Computed values

Task: estimate the r2SCAN+D3(BJ) result for WTa2S2Te4 (P3m1).
Answer: DOS near E_F (about ±0.2 eV) 0.846 states/eV per atom

Q: What does OFR2 give for In5N3As2 (I4/mmm) (at 6 GPa)?
A: The DOS near E_F (about ±0.2 eV) is 0.368 states/eV per atom.

Q: What does vdW-DF2 give for CuAg4Ba2Ge3 (P-4m2, No. 115) (ε_biax = +1.5% in the (001) plane) (remark: doubtful)?
A: The DOS near E_F (about ±0.2 eV) is 0.510 states/eV per atom.

Q: What does BEEF-vdW give for CuMg2Sr (Cmcm, No. 63) (remark: doubtful: the k-mesh, or the interpolation on it, may be too coarse)?
A: The DOS near E_F (about ±0.2 eV) is 0.554 states/eV per atom.